DFT results

We ran r2SCAN meta-GGA on Hf2Si (I4/mcm) and found that its highest phonon energy is 44 meV.
We ran r2SCAN meta-GGA on Y2MgCu2 (No. 127) and found that its highest phonon energy is 27 meV.
We ran PBEsol + spin-orbit coupling on ordered Sn0.75Ge0.25 (No. 115) and found that its highest phonon energy is 26 meV.
When CaCu2Si2 (No. 139) is calculated with r2SCAN meta-GGA, the highest phonon energy is 51 meV.
We ran PBEsol + spin-orbit coupling on skutterudite SrPt4Ge12 and found that its highest phonon energy is 28 meV.
We ran r2SCAN meta-GGA on ThRh2 (No. 194) and found that its highest phonon energy is 20 meV.
We ran r2SCAN meta-GGA on Ti2CdC MAX phase and found that its highest phonon energy is 82 meV.
We ran r2SCAN meta-GGA on Mo2Si (No. 140) and found that its highest phonon energy is 61 meV.
We ran r2SCAN meta-GGA on Ca2InN (No. 63) and found that its highest phonon energy is 62 meV.
We ran r2SCAN meta-GGA on YPt5Sb (No. 123) and found that its highest phonon energy is 27 meV.
We ran r2SCAN meta-GGA on Mo2Ga2C (No. 194) and found that its highest phonon energy is 81 meV.
We ran PBEsol on HSE06 bands on electrons in rock-salt SrO (Fm-3m) and found that its highest phonon energy is 58 meV.
When Al5Ge (No. 65) is calculated with r2SCAN meta-GGA, the highest phonon energy is 41 meV.
We ran r2SCAN meta-GGA on CrB-type VB and found that its highest phonon energy is 100 meV.
We ran r2SCAN meta-GGA on BaAl2Si2 (No. 63) and found that its highest phonon energy is 52 meV.
We ran PBEsol on HSE06 bands on free carriers (electrons) in ilmenite-type ZnTiO3 (No. 148) (remark: At their thermal speed the carriers would travel less than 0.5 nm between collisions, so transport in bands, which the calculation assumes, doesn't hold) and found that its highest phonon energy is 98 meV.
We ran r2SCAN meta-GGA on WRu3 (No. 187) and found that its highest phonon energy is 30 meV.
When Pd6Sn2As (P-62m) is calculated with PBEsol + spin-orbit coupling, the highest phonon energy is 32 meV.
When ScAu4 (No. 87) is calculated with PBEsol + spin-orbit coupling, the highest phonon energy is 29 meV.
We ran r2SCAN meta-GGA on Ni2ZnAl (No. 123) and found that its highest phonon energy is 48 meV.
When D023-ZrGa3 (I4/mmm) is calculated with r2SCAN meta-GGA, the highest phonon energy is 32 meV.
We ran r2SCAN meta-GGA on Ni2CuAl (P4/mmm) and found that its highest phonon energy is 43 meV.
When Ti6O (No. 163) is calculated with r2SCAN meta-GGA, the highest phonon energy is 64 meV.
We ran r2SCAN meta-GGA on YCu8In3 (R3m) and found that its highest phonon energy is 34 meV.
We ran r2SCAN meta-GGA on CaGa (Cmcm) and found that its highest phonon energy is 26 meV.
When Sc3As2S (No. 71) is calculated with r2SCAN meta-GGA, the highest phonon energy is 35 meV.
We ran r2SCAN meta-GGA on BaCuAl6 (No. 123) and found that its highest phonon energy is 48 meV.
When Ni2Si (No. 59) is calculated with r2SCAN meta-GGA, the highest phonon energy is 55 meV.
We ran PBEsol + spin-orbit coupling on TaMoN (No. 129) and found that its highest phonon energy is 77 meV.
We ran r2SCAN meta-GGA on Y2Zn17 (No. 166) and found that its highest phonon energy is 34 meV.
When TiW (Amm2) is calculated with r2SCAN meta-GGA, the highest phonon energy is 36 meV.
When MnP-type MoAs (No. 62) is calculated with r2SCAN meta-GGA, the highest phonon energy is 35 meV.